Calculated properties

nickel monoaluminide (NiAl) in Pm-3m, no. 221, atomic H_ads on the (110) face, unreconstructed, with the step along [1-11], on the vicinal (5 4 -1) surface with terraces 10.5 Å wide, one H per 9.9 Å of step, with H at the step, bonded to 1 Ni of the step's edge and 1 Al of the step's edge; DFT-PBEsol; height above the unrelaxed step edge (the lower of its 2 distinct values): 0.91 Å; height above the unrelaxed step edge (the higher of its 2 distinct values): 0.98 Å; offset from the unrelaxed step edge towards the lower terrace (the lower of its 2 distinct values): 0.36 Å; offset from the unrelaxed step edge towards the lower terrace (the higher of its 2 distinct values): 0.50 Å; shortest H-Ni distance (the lower of its 2 distinct values): 1.59 Å; shortest H-Ni distance (the higher of its 2 distinct values): 1.62 Å
TiN in Fm-3m, adsorbed atomic O on the (100) surface, unreconstructed, with the step along [010], on the vicinal (501) surface with terraces 10.5 Å wide, one O per 8.4 Å of step, with O at the step, bonded to 1 N of the step's foot, 1 Ti of the terrace and 1 Ti of the step's foot; DFT-PBEsol; height above the unrelaxed step edge: -0.87 Å; offset from the unrelaxed step edge towards the lower terrace: 2.73 Å; shortest O-N distance: 1.46 Å
Ru in P63/mmc, solute Co on the (0001) surface, unreconstructed, with the A step (close-packed, with a square microfacet), on the vicinal (01-19) surface with terraces 10.5 Å wide on average, between A and B steps in turn, one Co per 8.1 Å of step, with Co in place of a step-edge Ru atom; DFT-PBEsol; height above the unrelaxed step edge: -0.19 Å; offset from the unrelaxed step edge towards the lower terrace: -0.19 Å; shortest Co-Ru distance: 2.44 Å